First-principles data

Crystal & System & Method & Remark & N 1s binding energy (referenced to the vacuum level of the adsorbate-free surface, calibrated to one measured line) [eV] & N 1s binding energy shift relative to the substrate peak [eV] \\
\hline
β-Si$_{3}$N$_{4}$(0001) surface with 6.0 NH$_{2}$ and 6.0 NH groups per nm² & surface N atom (bonded to 2 Si, and to Hf of the adsorbate; 1.5 Å below the adsorbate-free surface's top heavy atom) beside the adsorbed product of the step Hf-N-H* + AlMe3 → Hf-N-AlMe2* + CH4 (earlier: HfCl4 binds at N-H and loses Cl as HCl, then NH3 replaces the grafted group's Cl with NH2, releasing HCl (three times)), coverage 0.67 per nm² & PBEsol ΔSCF on r2SCAN+rVV10 geometries & its lab check passed, but had no case like this; the product may have lower forms & 399.60 & -0.95 \\